First-principles data

gas-phase reaction Al(dmap)Cl2 → Al(CH3NCH2CH(CH3)O)Cl2 + CH3, dmap: 1-dimethylamino-2-propoxide | ωB97M-V//PBE0-D3(BJ) in PySCF (remark: not checked against measurements) | reaction enthalpy at 298 K 335.3 kJ/mol
gas-phase reaction Al(CH3CH(CH2)CH3)2(N(CH3)2) → Al(CH3CH(CH2)CH2)(CH3CH(CH2)CH3) + HN(CH3)2 | r2SCAN-D4//PBE0-D3(BJ) (remark: not checked against measurements) | reaction enthalpy at 298 K 192.0 kJ/mol
gas-phase reaction Al(N(CH3)2)2(EtCp) → AlH(N(CH3)2)(EtCp) + CH3NCH2 | r2SCAN-D4//PBE0-D3(BJ) (remark: not checked against measurements) | reaction enthalpy at 298 K 151.8 kJ/mol
the gas-phase reaction SnCl3(NMe2) → SnHCl3 + MeN=CH2 | ωB97M-V//PBE0-D3(BJ) (remark: not checked against measurements) | reaction enthalpy at 298 K 96.8 kJ/mol | Gibbs energy of reaction at 298 K and 1 bar 49 kJ/mol | Gibbs energy of reaction at 500 K and 1 bar 14 kJ/mol | Gibbs energy of reaction at 700 K and 1 bar -21 kJ/mol
gas-phase reaction CH3I → CH3 + I | RPBE//PBE0-D3(BJ) | reaction enthalpy at 298 K 213.7 kJ/mol
the gas-phase insertion WH2Cp2 + SiCl2 → WH(SiHCl2)Cp2 | PW6B95-D3(BJ)//ωB97X-D3(BJ) (remark: the same calculation in ωB97M-V missed its lab check on transition metals' reaction enthalpies) | reaction enthalpy at 298 K -214.5 kJ/mol
the gas-phase protolysis Rh(CH2CHCH2)3 + HN(CH3)2 → Rh(CH2CHCH2)2(N(CH3)2) + CH3CHCH2 | r2SCAN-D4//ωB97X-D3(BJ) (remark: the same calculation in ωB97M-V missed its lab check on transition metals' reaction enthalpies) | reaction enthalpy at 298 K 63.7 kJ/mol
the gas-phase reaction Ta(NEtMe)5 → TaH(NEtMe)4 + MeN=CHMe | ωB97M-V//PBE0-D3(BJ) (remark: not checked against measurements) | reaction enthalpy at 298 K 135.7 kJ/mol | Gibbs energy of reaction at 298 K and 1 bar 73 kJ/mol | Gibbs energy of reaction at 500 K and 1 bar 30 kJ/mol | Gibbs energy of reaction at 700 K and 1 bar -12 kJ/mol